First-principles data

rhombohedral MgNi6Al8 intermetallic (R-3, no. 148)
functional: r²SCAN
electrons per atom (filled shells, Ni 3d): 9.0
band centre from the Fermi level (filled shells, Ni 3d): -2.20 eV
electrons per atom (filled shells, Al 3p): 2.3
band centre from the Fermi level (filled shells, Al 3p): -3.58 eV

monoclinic potassium lanthanum yttrium telluride K2LaYTe4 (P2/m, no. 10)
functional: r²SCAN+rVV10
electrons per atom (filled shells, Te 5s): 1.7
band centre from the valence band top (filled shells, Te 5s): -9.86 eV
electrons per atom (filled shells, Te 5p): 4.8
band centre from the valence band top (filled shells, Te 5p): -1.45 eV